Relaxed structures from a DFT study of C on As's site at the Al core of the 30° Shockley partial in AlAs (F-43m)

They can include metastable forms and reference structures, such as a clean host or a free molecule. Learned potentials proposed many of the starting structures, and made any amorphous part.

The defect in the dipole's cell (Al288As287C, charge -1), relaxed in r2SCAN:
576
Lattice="21.4726 -19.6914 0.9582 20.3661 19.6914 -0.876 0 0 16.0645" pbc="T T T"
As 12.512 9.425 -0.379
Al 14.85 10.24 -0.256
Al 28.778 10.221 -0.31
As 17.22 6.145 -0.206
As 24.195 6.129 -0.173
Al 26.515 6.934 -0.22
Al 19.548 6.952 -0.173
As 19.516 9.411 -0.187
As 26.47 9.395 -0.232
Al 21.839 10.222 -0.181
As 14.875 12.702 -0.231
Al 17.208 13.519 -0.155
Al 24.151 13.496 -0.176
Al 17.292 3.689 -0.139
Al 24.278 3.67 -0.115
As 21.835 12.682 -0.146
As 17.269 15.977 -0.066
As 24.169 15.957 -0.099
Al 15.24 0.418 0.037
Al 22.074 0.4 0.026
Al 31.328 3.608 0.036
Al 19.601 16.81 -0.042
As 12.994 -0.46 0.126
Al 26.916 -2.853 0.222
Al 13.015 -2.925 0.282
As 29.341 -6.942 0.379
As 31.686 -3.584 0.358
Al 10.745 -6.314 0.468
Al 31.669 -6.065 0.469
As 10.779 -3.899 0.472
As 8.403 -7.023 0.594
Al 6.101 -2.904 0.713
Al 34.015 -2.749 0.821
As 6.146 -0.428 0.852
Al 3.905 0.444 0.959
As 41.267 -0.419 1.066
Al 38.961 0.415 1.131
As 34.141 -0.296 1.214
As 4.228 2.888 1.208
Al 6.589 3.689 1.273
As 6.65 6.151 1.373
Al 34.133 3.63 1.534
As 34.536 6.107 1.525
Al 8.996 6.943 1.553
Al 11.346 10.278 1.606
As 11.44 2.822 1.665
C 32.247 3.049 1.684
As 13.707 6.143 1.707
Al 29.987 6.992 1.658
As 29.942 9.444 1.679
As 9.596 -0.615 1.758
Al 13.765 3.684 1.784
Al 27.755 3.659 1.837
As 20.713 6.134 1.843
As 27.681 6.132 1.772
Al 23.035 6.944 1.834
Al 16.041 6.96 1.789
As 16.022 9.42 1.765
As 22.997 9.403 1.823
Al 18.352 10.233 1.819
Al 25.315 10.212 1.784
As 25.301 12.671 1.816
As 30.193 -0.336 1.909
As 18.465 2.864 1.892
As 25.436 2.858 1.898
Al 20.789 3.676 1.904
As 18.364 12.693 1.854
Al 20.688 13.511 1.873
Al 23.055 16.803 1.937
As 23.258 -0.422 2.036
Al 25.568 0.403 2.001
As 20.736 15.972 1.959
As 16.307 -0.413 2.101
Al 11.785 0.406 2.054
Al 18.613 0.41 2.053
As 18.736 -16.815 2.214
Al 21.05 -15.986 2.173
As 21.134 -13.526 2.25
As 21.079 -3.696 2.179
Al 16.439 -2.872 2.21
Al 23.399 -2.876 2.18
Al 32.224 1.101 2.186
Al 16.467 -12.743 2.315
Al 23.456 -12.704 2.256
As 16.51 -10.271 2.336
As 23.491 -10.241 2.283
Al 18.821 -9.442 2.288
Al 25.818 -9.418 2.324
As 18.815 -6.978 2.269
As 25.822 -6.955 2.294
Al 21.132 -6.155 2.25
As 14.14 -3.707 2.309
As 28.13 -3.649 2.266
Al 30.456 -2.75 2.291
Al 14.18 -6.17 2.353
Al 28.153 -6.114 2.362
Al 9.564 -3.018 2.398
As 30.494 -10.271 2.466
Al 11.895 -9.459 2.469
As 11.88 -7.006 2.5
As 32.838 -6.936 2.507
Al 7.244 -6.215 2.615
Al 35.178 -6.13 2.717
As 7.255 -3.76 2.67
Al 7.497 0.415 2.738
As 35.226 -3.666 2.796
Al 37.58 -2.869 2.905
As 2.834 -0.422 2.976
Al 0.538 0.421 3.034
As 37.784 -0.417 3.108
Al 35.471 0.398 3.201
As 7.814 2.827 3.267
As 35.572 2.874 3.408
Al 31.356 3.697 3.361
Al 33.418 6.985 3.527
Al 10.185 3.596 3.606
As 10.18 6.081 3.59
As 31.126 6.162 3.626
As 12.512 9.424 3.638
Al 12.511 6.948 3.693
Al 28.789 10.231 3.701
As 14.946 2.86 3.832
As 28.996 2.884 3.793
As 17.214 6.137 3.812
As 24.202 6.134 3.839
Al 19.544 6.95 3.845
Al 26.52 6.947 3.776
As 19.518 9.41 3.829
As 26.477 9.408 3.781
Al 14.846 10.248 3.759
Al 21.842 10.225 3.835
As 14.862 12.715 3.781
Al 24.166 13.506 3.841
Al 29.013 0.417 3.922
As 21.96 2.859 3.921
Al 17.282 3.678 3.882
Al 24.276 3.674 3.896
As 21.847 12.688 3.869
Al 17.199 13.52 3.863
As 24.217 15.973 3.915
As 26.709 -0.41 4.034
Al 22.102 0.404 4.033
As 17.25 15.979 3.955
Al 19.58 16.809 3.977
As 19.799 -0.418 4.053
Al 15.086 0.411 4.076
As 22.207 -16.809 4.173
Al 17.522 -16 4.21
Al 24.538 -15.981 4.182
As 17.609 -3.697 4.213
As 24.585 -3.69 4.209
Al 19.917 -2.874 4.179
Al 26.91 -2.853 4.238
As 12.747 -0.427 4.191
As 17.649 -13.535 4.303
As 24.62 -13.521 4.267
Al 19.962 -12.712 4.262
Al 26.953 -12.703 4.329
As 19.994 -10.248 4.292
As 26.993 -10.238 4.345
Al 22.314 -9.427 4.286
As 15.354 -6.98 4.344
As 22.307 -6.966 4.266
Al 17.66 -6.156 4.278
Al 24.633 -6.147 4.287
Al 12.957 -2.884 4.302
As 13.068 -10.259 4.445
Al 15.369 -9.438 4.353
Al 29.328 -9.413 4.448
As 29.345 -6.938 4.393
As 31.708 -3.579 4.367
Al 10.691 -6.154 4.492
Al 31.674 -6.062 4.479
As 10.645 -3.659 4.503
As 8.397 -7.002 4.611
Al 6.174 -2.903 4.724
Al 34.075 -2.832 4.821
As 6.432 -0.434 4.819
Al 32.282 0.765 4.798
Al 4.088 0.413 4.945
As 41.194 -0.418 5.093
As 34.376 -0.429 5.236
Al 38.889 0.417 5.157
As 4.258 2.871 5.214
Al 6.606 3.679 5.272
As 6.659 6.144 5.377
Al 34.558 3.751 5.485
As 34.589 6.207 5.529
As 32.261 3.071 5.595
Al 9 6.942 5.561
Al 29.984 6.957 5.649
Al 11.344 10.278 5.62
As 11.395 2.792 5.707
As 13.695 6.125 5.728
As 29.949 9.418 5.684
Al 13.742 3.659 5.81
Al 27.784 3.679 5.78
As 27.675 6.139 5.777
Al 23.038 6.942 5.847
Al 16.032 6.951 5.804
As 16.018 9.414 5.776
As 22.997 9.401 5.84
Al 18.35 10.228 5.834
Al 25.315 10.206 5.8
As 25.297 12.664 5.838
As 30.304 -0.332 5.919
As 18.47 2.864 5.906
As 25.459 2.865 5.895
Al 20.793 3.676 5.919
As 20.716 6.133 5.858
As 18.364 12.689 5.865
Al 20.689 13.51 5.884
Al 23.061 16.808 5.938
Al 18.627 0.41 6.036
Al 25.552 0.408 6.024
As 20.741 15.972 5.963
As 16.328 -0.42 6.054
As 23.248 -0.418 6.062
As 18.699 -16.811 6.207
Al 21.026 -15.987 6.18
As 21.083 -3.689 6.201
Al 16.44 -2.878 6.209
Al 23.402 -2.871 6.198
As 21.125 -13.525 6.263
Al 16.52 -12.688 6.327
Al 23.448 -12.7 6.272
As 23.487 -10.238 6.297
Al 18.842 -9.42 6.307
Al 25.817 -9.418 6.342
As 18.823 -6.961 6.291
As 25.823 -6.954 6.309
Al 21.139 -6.146 6.269
As 14.141 -3.716 6.286
As 28.134 -3.653 6.276
Al 30.463 -2.759 6.298
Al 11.655 0.391 6.274
As 16.532 -10.23 6.357
Al 11.895 -9.467 6.449
As 11.883 -7.015 6.446
Al 14.184 -6.177 6.351
Al 28.154 -6.118 6.376
As 30.495 -10.272 6.478
As 32.834 -6.936 6.523
Al 7.24 -6.227 6.644
Al 9.536 -3.015 6.636
Al 35.176 -6.143 6.749
As 7.232 -3.777 6.726
As 35.22 -3.684 6.85
Al 37.57 -2.87 6.934
As 2.861 -0.414 6.919
Al 0.557 0.421 6.999
Al 7.364 0.439 6.962
As 37.74 -0.413 7.167
As 9.538 -0.606 7.258
Al 35.428 0.441 7.285
As 7.774 2.86 7.305
As 35.651 2.894 7.486
Al 10.161 3.613 7.636
Al 31.143 3.772 7.649
As 10.17 6.092 7.608
Al 33.432 6.999 7.556
As 31.116 6.219 7.675
Al 12.506 6.95 7.709
As 12.511 9.425 7.653
Al 28.787 10.205 7.712
As 14.97 2.862 7.845
As 28.875 2.89 7.827
As 17.221 6.146 7.827
Al 26.52 6.933 7.798
As 19.516 9.411 7.846
As 26.475 9.393 7.797
Al 14.849 10.238 7.776
As 14.874 12.7 7.8
Al 29.06 0.442 7.886
As 21.969 2.858 7.936
Al 17.294 3.69 7.895
Al 24.292 3.67 7.904
As 24.201 6.128 7.855
Al 19.55 6.953 7.86
Al 21.841 10.221 7.852
As 21.835 12.682 7.887
Al 17.207 13.516 7.877
Al 24.151 13.494 7.858
As 24.169 15.955 7.934
As 26.749 -0.404 8.024
As 17.27 15.974 7.965
Al 19.602 16.808 7.99
As 19.767 -0.412 8.076
Al 15.239 0.418 8.07
Al 22.081 0.402 8.055
As 22.206 -16.809 8.172
Al 24.541 -15.985 8.182
As 17.593 -3.687 8.232
As 24.591 -3.686 8.223
Al 19.905 -2.869 8.195
Al 26.917 -2.852 8.247
As 12.993 -0.46 8.159
Al 17.589 -15.991 8.257
As 17.663 -13.525 8.323
As 24.621 -13.524 8.273
Al 19.974 -12.706 8.283
Al 26.957 -12.716 8.338
As 20.002 -10.243 8.31
Al 22.321 -9.424 8.305
As 22.313 -6.963 8.282
Al 17.652 -6.148 8.297
Al 24.637 -6.144 8.303
Al 13.016 -2.926 8.314
As 26.993 -10.248 8.359
Al 15.363 -9.426 8.373
As 15.339 -6.965 8.364
As 29.341 -6.946 8.41
As 31.69 -3.587 8.389
As 13.051 -10.232 8.463
Al 29.326 -9.421 8.463
Al 10.746 -6.316 8.5
Al 31.669 -6.069 8.498
As 10.779 -3.901 8.505
As 8.408 -7.036 8.624
Al 6.102 -2.907 8.747
Al 34.041 -2.807 8.855
As 6.145 -0.43 8.885
Al 3.903 0.443 8.99
As 41.265 -0.42 9.094
Al 38.959 0.413 9.155
As 4.221 2.888 9.24
As 34.199 -0.367 9.258
Al 6.584 3.689 9.305
As 6.647 6.15 9.405
Al 34.536 3.746 9.525
As 34.582 6.198 9.554
Al 8.994 6.941 9.585
Al 11.343 10.275 9.638
As 11.439 2.821 9.697
As 32.227 3.038 9.689
As 13.706 6.143 9.74
Al 29.97 6.992 9.707
As 29.945 9.441 9.718
As 9.595 -0.616 9.792
Al 13.764 3.684 9.816
As 27.674 6.137 9.807
Al 16.041 6.96 9.822
As 16.021 9.421 9.798
Al 25.321 10.207 9.817
As 25.303 12.667 9.848
As 30.088 -0.422 9.943
As 18.474 2.866 9.924
As 25.441 2.858 9.928
Al 20.801 3.676 9.937
Al 27.751 3.675 9.864
As 20.718 6.133 9.875
Al 23.042 6.94 9.866
As 23.001 9.4 9.855
Al 18.352 10.232 9.852
As 18.363 12.693 9.887
Al 20.687 13.511 9.905
Al 25.579 0.402 10.029
As 20.735 15.972 9.992
Al 23.055 16.803 9.969
As 16.31 -0.412 10.133
As 23.266 -0.419 10.066
Al 11.785 0.405 10.087
Al 18.616 0.412 10.084
As 18.746 -16.816 10.246
Al 21.058 -15.988 10.205
As 21.083 -3.689 10.211
Al 16.441 -2.871 10.242
Al 23.402 -2.872 10.211
As 21.135 -13.527 10.282
Al 16.521 -12.694 10.346
Al 23.456 -12.708 10.289
As 23.487 -10.246 10.315
Al 18.841 -9.423 10.32
As 18.823 -6.963 10.301
As 25.811 -6.968 10.326
Al 21.139 -6.147 10.282
As 14.141 -3.706 10.342
As 28.101 -3.684 10.298
Al 30.426 -2.82 10.331
As 16.529 -10.236 10.369
Al 25.814 -9.428 10.357
Al 14.181 -6.169 10.386
Al 28.14 -6.14 10.394
Al 9.564 -3.02 10.431
Al 32.211 0.689 10.357
As 30.492 -10.273 10.498
Al 11.899 -9.461 10.505
As 11.882 -7.008 10.533
As 32.837 -6.94 10.54
Al 7.249 -6.226 10.647
As 7.256 -3.768 10.702
Al 35.181 -6.15 10.757
As 35.235 -3.692 10.844
Al 7.496 0.415 10.771
Al 37.588 -2.88 10.94
As 2.833 -0.422 11.007
As 37.811 -0.428 11.145
Al 0.537 0.421 11.065
Al 35.507 0.378 11.248
As 7.812 2.827 11.298
As 35.649 2.856 11.498
Al 10.184 3.596 11.637
As 10.178 6.081 11.622
Al 33.435 6.98 11.593
As 31.11 6.234 11.717
Al 12.51 6.948 11.725
As 12.511 9.423 11.671
Al 31.168 3.795 11.791
As 17.216 6.136 11.843
Al 26.523 6.943 11.826
As 26.48 9.404 11.818
Al 14.846 10.245 11.795
Al 28.795 10.218 11.751
As 14.863 12.71 11.824
As 14.948 2.86 11.863
As 28.902 2.854 11.871
Al 17.284 3.678 11.913
Al 24.296 3.672 11.943
As 24.206 6.131 11.876
Al 19.546 6.949 11.876
As 19.518 9.409 11.86
Al 21.843 10.224 11.866
As 21.848 12.687 11.901
Al 17.199 13.517 11.898
Al 24.167 13.505 11.871
As 24.217 15.972 11.946
Al 29.003 0.379 11.996
As 21.975 2.86 11.958
As 17.251 15.976 11.994
Al 19.581 16.808 12.012
As 19.802 -0.416 12.085
As 26.694 -0.421 12.075
Al 15.086 0.411 12.108
Al 22.106 0.404 12.065
As 22.202 -16.809 12.214
Al 24.535 -15.983 12.217
As 17.61 -3.695 12.246
As 24.576 -3.696 12.242
Al 19.918 -2.872 12.211
As 12.748 -0.428 12.223
Al 17.581 -15.999 12.274
As 17.659 -13.532 12.341
As 24.618 -13.523 12.301
Al 19.97 -12.71 12.3
As 19.996 -10.246 12.326
Al 22.315 -9.428 12.32
As 22.305 -6.968 12.299
Al 17.662 -6.154 12.312
Al 24.629 -6.152 12.321
Al 12.957 -2.885 12.336
Al 26.9 -2.866 12.274
Al 26.952 -12.706 12.363
As 26.991 -10.241 12.378
Al 15.372 -9.435 12.391
As 15.354 -6.978 12.378
As 29.343 -6.944 12.427
As 31.705 -3.584 12.407
As 13.07 -10.263 12.482
Al 29.327 -9.418 12.482
Al 10.691 -6.157 12.526
Al 31.674 -6.068 12.515
As 10.645 -3.662 12.536
As 8.4 -7.012 12.648
Al 6.174 -2.904 12.754
As 6.431 -0.435 12.85
Al 34.082 -2.839 12.86
Al 4.087 0.413 12.977
Al 32.288 0.7 12.953
As 41.203 -0.419 13.127
Al 38.902 0.419 13.2
As 4.258 2.871 13.248
As 34.422 -0.44 13.292
Al 6.606 3.679 13.305
As 6.659 6.144 13.41
Al 34.544 3.721 13.552
As 34.581 6.183 13.585
Al 9 6.942 13.595
As 11.395 2.792 13.738
As 29.948 9.415 13.748
Al 11.344 10.279 13.654
As 32.259 2.991 13.826
Al 13.742 3.659 13.841
As 13.695 6.125 13.76
As 27.675 6.134 13.83
Al 16.033 6.95 13.837
Al 29.985 6.953 13.773
As 16.019 9.412 13.811
Al 25.314 10.206 13.835
As 18.471 2.863 13.937
Al 27.794 3.675 13.902
As 20.716 6.133 13.89
Al 23.038 6.942 13.882
As 22.996 9.4 13.871
Al 18.351 10.228 13.866
As 18.366 12.688 13.899
As 25.296 12.664 13.869
Al 20.69 13.51 13.916
As 30.273 -0.36 13.995
As 25.466 2.862 13.959
Al 20.794 3.675 13.951
As 20.742 15.972 13.996
Al 23.061 16.808 13.969
As 16.328 -0.421 14.086
As 23.241 -0.421 14.097
Al 18.628 0.409 14.068
Al 25.544 0.404 14.069
Al 21.028 -15.988 14.232
As 21.08 -3.692 14.235
Al 16.439 -2.879 14.242
Al 23.398 -2.874 14.234
As 18.703 -16.811 14.287
As 21.125 -13.527 14.302
Al 23.448 -12.702 14.308
As 23.485 -10.241 14.332
Al 18.837 -9.426 14.341
As 18.82 -6.966 14.324
As 25.817 -6.96 14.343
Al 21.136 -6.15 14.303
As 14.141 -3.718 14.32
As 28.121 -3.666 14.31
Al 30.448 -2.783 14.342
Al 11.656 0.392 14.305
Al 16.512 -12.7 14.367
As 16.527 -10.24 14.392
Al 25.814 -9.422 14.375
Al 14.184 -6.179 14.387
Al 28.148 -6.126 14.41
As 30.495 -10.272 14.513
Al 11.894 -9.471 14.492
As 11.882 -7.018 14.48
As 32.834 -6.935 14.559
Al 7.239 -6.225 14.675
Al 9.536 -3.014 14.668
Al 35.174 -6.135 14.789
As 7.231 -3.775 14.756
As 35.213 -3.674 14.899
Al 37.566 -2.866 14.97
As 2.863 -0.414 14.953
Al 0.56 0.421 15.035
Al 7.364 0.439 14.993
As 37.756 -0.411 15.205
As 9.538 -0.606 15.289
Al 35.452 0.456 15.347
As 7.776 2.861 15.336
As 35.569 2.904 15.599
As 10.171 6.093 15.641
Al 33.407 6.98 15.62
Al 10.162 3.614 15.668
As 31.134 6.101 15.748
Al 12.507 6.951 15.741
As 14.969 2.862 15.876
As 28.959 2.887 15.916
Al 29.04 0.438 15.969
As 21.959 2.856 15.971
As 19.762 -0.416 16.109
As 26.734 -0.41 16.066
As 22.214 -16.81 16.215
Al 24.546 -15.984 16.218
Al 19.902 -2.872 16.229
Al 17.522 -15.997 16.322
As 24.623 -13.523 16.307
Al 19.962 -12.712 16.32
As 19.996 -10.249 16.344
Al 22.315 -9.427 16.339
As 22.31 -6.967 16.315
Al 17.647 -6.154 16.331
Al 24.634 -6.146 16.337
As 17.59 -3.692 16.265
As 24.589 -3.689 16.258
As 17.65 -13.534 16.363
Al 26.958 -12.714 16.372
As 26.994 -10.246 16.392
Al 15.355 -9.438 16.409
As 15.336 -6.975 16.398
As 13.046 -10.246 16.499
Al 29.327 -9.418 16.497
